{"formula": "ZnSe", "sg": "F-43m", "case": "in tension along [111], other stresses relaxed", "xc": "RPBE", "remark": "the same calculation in r2SCAN missed its lab check", "theoretical tensile strength, taken at the first true-stress peak [GPa]": 6.75}
{"formula": "(1-100) GaN capped with SiO2", "case": "N vacancy (charge +1; 3.4 Å into the GaN from the interface; nearest its centre are Ga at 1.9 Å, Ga at 1.9 Å and Ga at 2.0 Å) in a stack", "xc": "PBEsol on HSE06 geometries", "remark": "atoms' shifts narrowly missed their lab check; one small model of the interface", "mean initial-state N 1s core-level shift (CLS) in binding energy due to the defect for 2 atoms at 3.2 Å from its centre (higher in value of 2 inequivalent sets there) [eV]": 0.72, "defect-induced initial-state Ga 2p core-level shift for one atom 3.2 Å from the defect center [eV]": 0.45, "average initial-state N 1s BE shift due to the defect for the 2 atoms in the lower-valued of 2 groups 3.3 Å from its center [eV]": 0.40, "defect-induced initial-state N 1s binding-energy shift for one atom 3.3 Å from the defect center (higher-valued of 2 site types at that distance) [eV]": 0.72}